Computed values

Q: What does vdW-DF-cx give for a neutral aluminum monovacancy (next to 2 P and 2 Sb) in Al5PSb4 [Imm2, #44] (70-site supercell, all Δμ = 0 relative to the elemental phases) (remark: doubtful: it includes the strain energy of another functional's geometry)?
A: The defect formation enthalpy ΔHf is 2.6 eV.

Task: estimate the PET-OMat-S (machine-learned potential) result for a neutral S-on-Se antisite in Lu4Se3S [Pm-3m] (32-atom cell, from the pure elements).
Answer: defect formation enthalpy ΔHf -0.7 eV

Q: What does LAK give for a neutral O vacancy (next to 1 Ge and 2 Hf) in Hf2SnGeO8 [C2/m] (36-atom cell, from the pure elements) (remark: doubtful: it includes the strain energy of another functional's geometry)?
A: The defect formation enthalpy ΔHf is 5.6 eV.

Task: estimate the DFT-HSE06 result for a neutral N interstitial in VHf2TaC4 [R-3m] (32-atom cell, from the pure elements) (remark: doubtful: it includes the strain energy of another functional's geometry).
Answer: defect formation enthalpy ΔHf 2.2 eV